First-principles data

Calculations on HfZr2N (010) (space group Immm, No. 71) (10.9 Å film) with r²SCAN yield a near-Fermi-level density of states (DOS, window half-width ≈ 0.2 eV) of 0.672 states/eV per atom. With HSE12s, we obtain for Hf3N (space group R-3c, No. 167) a near-Fermi-level density of states (DOS, window half-width ≈ 0.2 eV) of 0.520 states/eV per atom. With PBEsol, we obtain for TiTaW (space group P3m1, No. 156) a c13 of 148.9 GPa, a c33 of 299.5 GPa, a c44 of 84.14 GPa, a VRH Poisson's ratio of 0.340, a longitudinal wave velocity of the polycrystalline aggregate of 4.673 km s⁻¹ and a polycrystalline shear wave velocity of 2.300 km s⁻¹. With r²SCAN, we obtain for AuSn5P4 (001) (space group I4/mmm, No. 139) (13.8 Å film) a WF of 4.10 eV. With PBEsol, we obtain for a neutral vacancy on the Hf sublattice (VHf) (site 1 of 2) in Hf3Si (space group I4/mmm, No. 139) (36-atom cell, Hf-rich) a formation enthalpy of 1.59 eV. With LDA, we obtain for SrTiF6 (11-20) (space group R-3m, No. 166) (14.3 Å film) a theoretical energy gap of 4.53 eV. With HSE06, we obtain for YScRhPt (110) (space group P4mm, No. 99) (11.7 Å film) a WF of 3.65 eV. Calculations on substitutional Bi on the Se site (BiSe) (site 2 of 3) in Ta2PdSe6 (space group C2/m, No. 12) (1 in 18) with HSE06+D3(BJ) yield a near-Fermi-level density of states (DOS, window half-width ≈ 0.4 eV) of 0.207 states/eV per atom. Calculations on Ta4Ru3Al (110) (space group P4/mmm, No. 123) (8.5 Å film) with r²SCAN+D3(BJ)-ATM yield a theoretical energy gap of 0.00 eV. Calculations on Nb substituting for Sc in Sc2PdCu2 (space group P4/mbm) (1 in 12) with PBEsol yield a substitution energy of 1.23 eV. With r²SCAN+D3(BJ), we obtain for a two-dimensional structure of VTeSe4 (space group C2/m, No. 12) (4 layers) a total magnetic moment per atom of 0.18 μ_B/atom. Calculations on substitutional Ga on the Si site (GaSi) (9-fold site) in BaRh6Si4 (space group P-6m2, No. 187) (1 in 12) with BEEF-vdW (remark: doubtful: it includes the strain energy of another functional's geometry) yield a substitution energy of 1.21 eV. With r²SCAN+SOC, we obtain for W3GaAl3Ge2 (001) (space group C2, No. 5) (6.7 Å film) a near-Fermi-level density of states (DOS, window half-width ≈ 0.2 eV) of 0.550 states/eV per atom. Calculations on Cd substituting for Mg in MgLa2Y (space group C2/m) (1 in 8) with PBEsol yield a near-Fermi-level density of states (DOS, window half-width ≈ 0.4 eV) of 1.197 states/eV per atom. With PBEsol, we obtain for Ag5Al3 (100) (space group C2/m, No. 12) (9.2 Å film) a WF of 4.39 eV. With HSE06, we obtain for a neutral vacancy on the Mg sublattice (VMg) in Sr2MgS3 (space group P-3m1, No. 164) (24-atom cell, from the pure elements) (remark: doubtful: it includes the strain energy of another functional's geometry) a formation enthalpy of 6.65 eV. Calculations on Hf3Sc3Mn2Ru4 (space group I4/mmm, No. 139) with PBEsol yield a theoretical density of 10.22 g/cm3, a mean NN distance of 2.739 angstrom, a lattice constant a of 4.491 angstrom, a lattice parameter c of 19.09 angstrom, an avg. distance from Sc to its 14 NNs of 2.934 angstrom and an avg. distance from Hf to its 14 NNs of 2.934 angstrom. Calculations on Sc substituting for Hf in HfSn3S7Te (space group P3m1) (1 in 4) with GAM (remark: doubtful: it includes the strain energy of another functional's geometry) yield a substitution energy of 0.36 eV. Calculations on CdHg3STe3 (space group Amm2) with r²SCAN yield a theoretical electronic gap between occupied and empty levels of 0.000 eV. With mBEEF, we obtain for substitutional Sn on the Ru site (SnRu) in CsCl-type RuAl (1 in 16) a near-Fermi-level density of states (DOS, window half-width ≈ 0.4 eV) of 0.574 states/eV per atom. Calculations on substitutional Zr on the Sn site (ZrSn) in rock-salt SnTe (space group Fm-3m, No. 225) (1 in 16) with r²SCAN (remark: doubtful: the moment doesn't fit the electron count, so bands are partly filled on this k-mesh) yield a theoretical widest gap in the density of states around E_F of 0.349 eV and a theoretical electronic gap between occupied and empty levels of 0.000 eV. In experiments on undoped SnTe (Fm-3m), the band gap is 0.3 eV (0 K). Calculations on a neutral Zn interstitial in Zr8ZnN4 (space group P-1) (26-atom cell) with r²SCAN yield a near-Fermi-level density of states (DOS, window half-width ≈ 0.4 eV) of 0.447 states/eV per atom. With LDA, we obtain for substitutional C on the N site (CN) in Ti4InGeN2 (space group P-6m2, No. 187) (1 in 8) a near-Fermi-level density of states (DOS, window half-width ≈ 0.4 eV) of 0.529 states/eV per atom. Calculations on Sc2Se3 (010) (space group P21/m, No. 11) (9.5 Å film) with r²SCAN+D3(BJ)-ATM yield an ionization energy of 5.85 eV. With HSE06, we obtain for Ti2ZnSn (100) (space group I4/mmm, No. 139) (4.0 Å film) a theoretical energy gap of 0.00 eV. Calculations on substitutional Ge on the Sn site (GeSn) (site 2 of 2) in Ti2Sn3Se10 (space group P-1, No. 2) (1 in 6) with LDA (remark: doubtful: it includes the strain energy of another functional's geometry) yield a substitution energy of 0.41 eV. Calculations on Mg2C (space group Fm-3m, No. 225) with PBEsol yield a theoretical widest gap in the density of states around E_F of 0.690 eV and a theoretical electronic gap between occupied and empty levels of 0.690 eV. With LDA, we obtain for FeCoNi3 (110) (space group I4mm, No. 107) (6.9 Å film) a near-Fermi-level density of states (DOS, window half-width ≈ 0.2 eV) of 1.445 states/eV per atom, a spin polarisation near the Fermi level of -74.37 % and a largest single-site spin moment (m_max) of 2.886 μB. With PET-OMat-S (machine-learned potential), we obtain for substitutional Ag on the Cd site (AgCd) (site 1 of 3) in Mg2Cd3ZnS6 (space group P3m1, No. 156) (1 in 12) a substitution energy of 1.49 eV. Calculations on substitutional Ba on the Rb site (BaRb) (next to 3 Cu, 4 K, 4 Rb and 3 Sb) in Rb3K2CuSb2 (space group R-3m, No. 166) (1 in 12) with LDA (remark: doubtful: it includes the strain energy of another functional's geometry) yield a substitution energy of 0.24 eV. With HSE06, we obtain for C40 TiSi2 a near-Fermi-level density of states (DOS, window half-width ≈ 0.4 eV) of 0.310 states/eV per atom. Calculations on a neutral Nb-on-Mo antisite (NbMo) in NbW5Mo2 (space group I4/mmm, No. 139) (32-atom cell) with PBEsol yield a near-Fermi-level density of states (DOS, window half-width ≈ 0.4 eV) of 0.441 states/eV per atom.